Calculated properties

Al2InNAs2 (P3m1) | DFT-PBEsol | bulk modulus B 82 GPa
Ga5P3Se3 (Pmm2) | DFT-PBEsol | bulk modulus B 57 GPa
AgNaK2F6 (Fm-3m) | SevenNet-0 (machine-learned potential) (remark: doubtful: the cell is unstable against strain in DFT) | bulk modulus B 35 GPa
Cd4ZnSe2Te3 (R3m) | Stillinger-Weber (force field) | bulk modulus B 49 GPa
Zn3Be3SeTe5 (P3m1) | PET-MAD-S 1.6 (machine-learned potential) | bulk modulus B 52 GPa
CdCaSr (P4/nmm) | DFT-HSE06 | bulk modulus B 20 GPa
La2AsTe (P4/mmm) | DFT-r2SCAN | bulk modulus B 65 GPa
AlSb3Nb4O16 (P1) | MACE-MPA-0 (machine-learned potential) | bulk modulus B 22 GPa
Fe2NbZr (P4/mmm) | DFT-PBEsol | bulk modulus B 189 GPa
TiZr2Y3N6 (C2/m) | DFT-PBEsol | bulk modulus B 218 GPa
Mg2Li2RbCsO4 (Cm) | MACE-MPA-0+D3(BJ) (machine-learned potential) | bulk modulus B 49 GPa
Mg2In2Br5Cl (I4/mmm) | GAM | bulk modulus B 26 GPa